| formula | space group | case | functional | remark | result |
|---|---|---|---|---|---|
| monoclinic Al₄N₃P | #6 | +1.5% biaxial strain in the (001) plane | PBEsol | without LO-TO splitting | highest Γ-point phonon frequency 695 cm-1 |
| cubic Br₃Ca₃Sb | #221 | - | PBEsol | - | Poisson's ratio (Voigt–Reuss–Hill average) 0.240; polycrystalline P-wave velocity 4.089 km s⁻¹; polycrystalline transverse sound velocity 2.393 km s⁻¹; θ_D^el 250.6 K |
| monoclinic Ba₆SSeTe₄ | #12 | - | r2SCAN | doubtful | m_e* 0.40 m₀ |
| rhombohedral CaO₆PbSrZr | #146 | +0.8% uniaxial strain along [1-100] | evGW0@PBEsol | - | theoretical minimum direct band gap 3.913 eV |
| ZnN6 | P21/c | -1.5% uniaxial strain along [010] | PBEsol+D3(BJ) | - | theoretical minimum direct band gap 3.856 eV |
| tetragonal NbSnZr | #139 | +1% biaxial strain in the (110) plane | r2SCAN+D3(BJ)-ATM | - | N(E) within ~0.2 eV of E_F 0.528 states/eV per atom; E_strain 4.239 meV per atom; mean in-plane normal stress in the tension-positive convention 3.179 GPa |
| tetragonal Al₂AuZr | #123 | - | optB88-vdW | - | N(E) within ~0.2 eV of E_F 0.418 states/eV per atom; average Fermi velocity 5.752 10⁵ m/s |
| VCo2 | Immm | - | r2SCAN | doubtful | theoretical density 8.171 g/cm3; average nearest-neighbor distance 2.492 Å; a 2.497 Å; lattice parameter b 3.631 Å; unit-cell edge length c 7.567 Å; ⟨d_NN⟩ (Co site, 12-fold coordination) 2.527 Å |